Calculated properties

Crystal & Functional & Radius of the largest empty sphere, measured to the nearest atom center [Å] \\
\hline
Σ33 (441)[1-10] STGB in CsCl-type IrAl & r2SCAN & 2.25 \\